According to r2SCAN+rVV10, Ir adatom on freestanding pristine 1H-MoS2 monolayer, biaxially stretched by 2% (remark: not checked against measurements) has an energy barrier for passing through the monolayer from the landing site of 2.01 eV.

At the rev-vdW-DF2 on r2SCAN+rVV10 geometries level, one Ti atom on an ideal, vacancy-free GaS ML membrane (freestanding) (remark: not checked against measurements; a trap on the path costs more to leave; the highest hop lies on one face, not in the crossing; this method shows no barrier at that structure) shows an energy barrier for passing through the monolayer from the landing site of -0.01 eV.

At the rev-vdW-DF2 on r2SCAN+rVV10 geometries level, isolated Ga atom on defective free-standing ML 1H-MoS2 (one V_S, upper S sublayer) (remark: not checked against measurements) shows a through-sheet diffusion barrier from above, starting at the landing site of 5.17 eV and an Eb(bottom→top) through the sheet, referenced to the landing site of 4.77 eV.

According to rev-vdW-DF2 on r2SCAN+rVV10 geometries, one Nb atom on a free-standing pristine WSe2 monolayer with the trigonal prismatic 1H structure (remark: not checked against measurements; a trap on the path costs more to leave; assumes that the spin changes freely) has an energy barrier for passing through the monolayer from the landing site of 0.52 eV.

At the HSE06+rVV10 on r2SCAN+rVV10 geometries level, one Rh atom on a free-standing trigonal-prismatic (1H) MoS2 monolayer with two adjacent S top-bottom pairs missing (remark: not checked against measurements; leaving the opening costs more) shows an energy barrier for passing through the monolayer from the landing site of 1.44 eV.

According to rev-vdW-DF2 on r2SCAN+rVV10 geometries, one Pt atom on free-standing monolayer 1H-MoS2 with one S vacancy in the upper face (remark: not checked against measurements; assumes that the spin changes freely) has a through-sheet diffusion barrier from above, starting at the landing site of 5.76 eV and an Eb(bottom→top) through the sheet, referenced to the landing site of 3.13 eV.

At the HSE06+rVV10 on r2SCAN+rVV10 geometries level, one Mo adatom on freestanding monolayer h-BN with a single V_B, in-plane lattice expanded by 6% biaxially (remark: not checked against measurements; leaving the opening costs more) shows an energy barrier for passing through the monolayer from the landing site of 0.43 eV.

According to HSE06+rVV10 on r2SCAN+rVV10 geometries, single Pt atom on suspended single-layer GaS with one V_S in the top face (remark: not checked against measurements; the path crosses beside the opening; a trap on the path costs more to leave) has a through-sheet diffusion barrier from above, starting at the landing site of 3.65 eV and an Eb(bottom→top) through the sheet, referenced to the landing site of 0.79 eV.

At the r2SCAN+rVV10 level, single Ru atom on suspended single-layer GaS with one V_S in the top face (remark: not checked against measurements; a trap on the path costs more to leave; from below, a trap on the path costs more to leave; the highest hop lies on one face, not in the crossing; leaving the opening costs more) shows a through-sheet diffusion barrier from above, starting at the landing site of 2.96 eV and an Eb(bottom→top) through the sheet, referenced to the landing site of 0.08 eV.

At the RPBE on r2SCAN+rVV10 geometries level, one Pd adatom on freestanding perfect h-BN monolayer with the in-plane lattice expanded by 6% biaxially (remark: not checked against measurements) shows an energy barrier for passing through the monolayer from the landing site of 4.88 eV.

At the r2SCAN+rVV10 level, isolated Cd atom on defective free-standing ML 1H-WSe2 (one V_Se, upper Se sublayer) (remark: not checked against measurements) shows a through-sheet diffusion barrier from above, starting at the landing site of 5.25 eV and an Eb(bottom→top) through the sheet, referenced to the landing site of 5.06 eV.

According to RPBE on r2SCAN+rVV10 geometries, one Nb atom on free-standing pristine monolayer 1H-MoSe2 (remark: not checked against measurements; a trap on the path costs more to leave; assumes that the spin changes freely) has an energy barrier for passing through the monolayer from the landing site of 0.56 eV.

At the RPBE on r2SCAN+rVV10 geometries level, one Ta atom on free-standing pristine monolayer 1H-MoTe2 (remark: not checked against measurements; the top is a crossing of two electronic states; a trap on the path costs more to leave; assumes that the spin changes freely) shows an energy barrier for passing through the monolayer from the landing site of 0.37 eV.

According to r2SCAN+rVV10, one Ru atom on an unsupported 1H-MoS2 monolayer in which a single Mo is replaced with Re (remark: not checked against measurements) has an energy barrier for passing through the monolayer from the landing site of 3.08 eV.

At the HSE06+rVV10 on r2SCAN+rVV10 geometries level, one Hf atom on free-standing monolayer 1H-MoS2 with O in place of one S of the upper face (remark: not checked against measurements; from below, a trap on the path costs more to leave; assumes that the spin changes freely) shows a through-sheet diffusion barrier from above, starting at the landing site of 2.19 eV and an Eb(bottom→top) through the sheet, referenced to the landing site of 0.21 eV.

According to HSE06+rVV10 on r2SCAN+rVV10 geometries, one Pb adatom on unsupported graphene with a double vacancy whose 4 dangling bonds are each capped by one H (remark: not checked against measurements) has an energy barrier for passing through the monolayer from the landing site of 4.01 eV and an out-of-plane migration barrier through the layer, starting at the deepest site of 4.02 eV.